Computed values

At the r2SCAN molecular dynamics level, the recoil ejection of O from the surface of bare bixbyite Y2O3(111) (kick along the outward normal to the O atom, which has 4 O-Y bonds to the surface and lies 1.36 Å below the highest atom, 1.94 nm² cell at 0 K, one trajectory after a recoil of 11.09 eV) shows a kinetic energy of the O along the normal (at 42.55 fs) of 2.46 eV, a kinetic energy of the O along the normal (at 52.71 fs) of 1.95 eV, a kinetic energy of the O along the normal (at 63.98 fs) of 1.59 eV and a kinetic energy of the O along the normal (at 74.17 fs) of 1.38 eV.
At the r²SCAN level, an In atom (bonded to 6 O; 3.97 Å from the defect) at an O vacancy (charge +2; the missing O was bonded to 2 Ga and 1 Zn; nearest metals Ga at 2.0 Å, Zn at 2.5 Å, Zn at 3.1 Å, Ga at 3.2 Å and Zn at 3.4 Å) in amorphous oxide with a metal composition of In:Ga:Zn = 1:3:6 (remark: not checked against measurements; a learned potential made the glass; includes a lasting rearrangement of the glass; without the cell's charged background, about 0.2 eV higher per unit of positive charge; with the core hole its sign may differ) shows an initial-state In 1s binding-energy shift (relative to its element's mean in the defect-free film) of -0.31 eV and an initial-state In 1s binding-energy shift (relative to the same atom without the defect) of -0.02 eV.
According to r2SCAN+rVV10, the reaction O-Zr(OtBu)3* + H2O → O-Zr(OH)(OtBu)2* + tBuOH (co-reactant's ligand exchange; following O-H* + Zr(OtBu)4 → O-Zr(OtBu)3* + tBuOH; the grafted Zr is bonded to two O of the surface) on hydroxylated monoclinic ZrO2(-111), with 4.5 bridging OH per nm² (1.33 nm² cell) (remark: not checked against measurements) has an adsorption energy before reaction (negative if bound) of -1.26 eV, a reaction energy (from the separated reactants to the separated products) of -0.14 eV, a reaction energy (from the separated reactants to the adsorbed products, before desorption) of -0.73 eV and a desorption energy of the gaseous product of 0.59 eV.
At the GGA-PBEsol level, the band of the O-H stretch of hydrogen-bonded OH bonded to Si (2 modes per cell) at the reacting site before the step Hf-O-H* + InMe3 → Hf-O-InMe2* + CH4 (earlier: HfCl4 binds at O-H and loses Cl as HCl, then H2O replaces the grafted group's Cl with OH, releasing HCl (three times)) on (101) surface of α-cristobalite SiO2 with 4.9 Q³ silanols/nm² (1.6 nm² cell) (remark: not checked against measurements; rough, from few k-points) shows an infrared intensity (per cell, summed over both in-plane directions) of 3400 km/mol.